{"formula": "Im-3m Ta(110) on P-43m Cu3VSe4(110)", "xc": "r2SCAN+rVV10", "remark": "this method failed a lab check: work of separation", "ideal work of separation [J/m^2]": 2.66}
{"formula": "Ag (111) on a SiO2 (110) (rutile type) substrate", "expt.": "Ag on SiO2: work of adhesion = 0.174 J/m² (1373 K, liquid metal, in He-5%H2, sessile drop)", "xc": "r2SCAN+rVV10", "remark": "this method failed a lab check: a work of adhesion's change between two substrates", "ideal work of separation [J/m^2]": 0.69, "work of adhesion W_ad (at most 2γ_metal) [J/m^2]": 0.69, "equilibrium contact angle [degrees]": 116}
{"formula": "WN (10-10) deposited on Sr3P4 (110)", "xc": "r2SCAN+rVV10", "remark": "this method failed a lab check: work of separation", "ideal work of separation [J/m^2]": 1.06}
{"formula": "BaAg5 (10-10) deposited on ZnSiAs2 (100)", "xc": "r2SCAN+rVV10", "remark": "this method failed a lab check: work of separation", "ideal work of separation [J/m^2]": 1.16}